DFT (PBEsol) predicts that polar o-Hf0.5Zr0.5O2 with 3.12% of the cations replaced by Sr and 1.56% of the O sites left vacant as compensation ((001) film at +1% biaxial strain, one quasi-random Zr16Hf15SrO63 cell) (remark: not checked against measurements) has an a lattice parameter of 5.305 Å, a lattice parameter b of 5.090 Å and a c lattice parameter of 5.049 Å.
PBE0-D3(BJ)/SMD//B3LYP-D4 with no outer waters and a literature proton hydration energy gives the aqueous equilibrium [Ir(OH)4(H2O)2]⁻ ⇌ [Ir(OH)5(H2O)]²⁻ + H⁺ (remark: the same calculation in ωB97M-V/SMD missed its lab check; the method's mean absolute error on like measurements is 4.1 log units) a −log Ka at 25 °C of 16.1.